Computed values

Crystal & Space group & System & Functional & Result \\
\hline
α-silicon nitride & - & C-on-N substitution (CN), site 2a, first coordination shell 3 × Si, average site–Si distance 1.73 Å & HSE06 & C–N nearest-neighbour bond length for charge +1 1.65 Å; displacement of C from the lattice site in charge state +1 0.60 Å; C–Si nearest-neighbour bond length for charge 0 1.81 Å; displacement of C from the lattice site in charge state 0 0.02 Å \\
BN (boron nitride) & F-43m, no. 216 & C at an interstitial site (C_i) & DD-RSH-CAM & C–N nearest-neighbour bond length for charge +2 1.34 Å; C–N nearest-neighbour bond length for charge +1 1.22 Å; C–N nearest-neighbour bond length for charge 0 1.25 Å; C–N nearest-neighbour bond length for charge -1 1.30 Å; C–N nearest-neighbour bond length for charge -2 1.32 Å \\